DFT results

Q: What does DFT (PBEsol) give for CoGaGe (cobalt gallium germanide) (P4/nmm)?
A: The theoretical E_gap is 0.0 eV.

Q: What does SCAN+rVV10 give for Cd substituting for Mn in Mn3Fe2Si3 (P63/mcm) (1 in 12)?
A: The average DOS within approximately ±0.4 eV of the Fermi level is 0.509 states/eV per atom, the spin polarization near the Fermi level is -36.84 %, the total spin magnetic moment of the cell is 43.12 μB and the highest spin moment of any atom is 3.252 μB.

Task: estimate the DFT (r2SCAN) result for the (110) surface of VNi8 (I4/mmm) (10.4 Å film).
Answer: mean distance to the closest neighbouring atom 2.411 Å, slab thickness between the outermost nuclei 8.667 Å and shortest interatomic distance 2.372 Å

Q: What does DFT (r2SCAN) give for Hf5Co2Sb (Fmmm)?
A: The average DOS within approximately ±0.4 eV of the Fermi level is 0.911 states/eV per atom.